Calculated properties

Within PBEsol on HSE06 geometries, Ta_Hf–Sn_Hf in monoclinic HfO2 (P2_1/c) (charge 0, spin 1/2, about C1 symmetry, nucleus: Hf with 7 O at 2.05 to 2.24 Å, 3.96 Å from the atom with the most spin) (remark: hardly checked against measurements for such a metal; this charge is never the stable one; the isotropic part lacks core polarization) is found to have an A_iso(¹⁷⁷Hf) of 7.72 MHz and a dipolar ¹⁷⁷Hf hyperfine coupling constant T (A∥ = a_iso + 2T) of 0.73 MHz.